1. Na5GaGe2 (P21/m): r2SCAN heat of formation -0.20 eV atom⁻¹